Calculated properties

Task: estimate the HISS result for nitrogen substituting for oxygen in amorphous InGaZnO4 with a low density of 4.75 g/cm³ (at an O site originally bonded to Ga at 1.83 Å, Ga at 1.85 Å, Zn at 1.90 Å) (remark: a learned potential made the glass; not checked against measurements, and a related check on crystals missed; a single hole may be bound too weakly; one site in one model; includes a lasting rearrangement of the glass).
Answer: effective correlation energy U_eff 1.55 eV

Q: What does DFT (r2SCAN) give for an O vacancy near the interface of nitrided SiO2 on the polar faces of 4H-SiC (4.6 Å into the amorphous SiO2 from interface 1, the Si face, (0001), of 4H-SiC against nitrided SiO2, at a site bonded to 2 Si) (remark: one site in one model; the same calculation in HSE06 missed its lab check)?
A: The effective correlation energy U (negative for negative-U behavior), charge state +1 is -0.83 eV and the effective correlation energy U (negative for negative-U behavior), charge state 0 is 4.38 eV.